Calculated properties

crystal & space group & case & functional & remark & result \\
\hline
alpha-Al$_2$O$_3$ & - & Mg$_{\mathrm{Al}}$–Cu$_{\mathrm{i}}$ complex, -1 charge state, S = 1/2, symmetry close to C3 & DD-PBE0 on HSE06 geometries & this charge is never the stable one & total aluminum spin population 0.33 electrons; total copper spin population 0.23 electrons; total magnesium spin population 0.00 electrons; total oxygen spin population 0.45 electrons \\
AlN & - & Sc$_{\mathrm{Al}}$–N$_{\mathrm{i}}$ complex, charge q = +1, electron spin 1, symmetry ≈ Cs & HSE06 & - & total aluminum spin population 0.12 electrons; total nitrogen spin population 1.82 electrons; total scandium spin population 0.06 electrons \\
h-BN & - & Al$_{\mathrm{B}}$–B$_{\mathrm{N}}$ complex, experimental lattice parameters, q = +1, S = 1/2, approximately Cs symmetry & r²SCAN on HSE06 geometries & - & total aluminum spin population 0.12 electrons; total boron spin population 0.56 electrons; total nitrogen spin population 0.32 electrons \\
monoclinic ZrO2 & P21/c & Al on Zr's site next to Ta on Zr's site, charge -1, spin 1/2, about C1 symmetry & r²SCAN on HSE06 geometries & - & total aluminum spin population 0.00 electrons; total oxygen spin population 0.25 electrons; total tantalum spin population 0.54 electrons; total zirconium spin population 0.20 electrons \\
α-quartz SiO$_2$ & P3$_2$21, trigonal & Al$_{\mathrm{Si}}$–Zr$_{\mathrm{Si}}$ complex, 0 charge state, S = 1/2, symmetry close to C1 & PBEsol on HSE06 geometries & HSE06, which gave the structure, may spread the hole too far & total aluminum spin population -0.01 electrons; total oxygen spin population 1.01 electrons; total silicon spin population 0.00 electrons; total zirconium spin population 0.00 electrons \\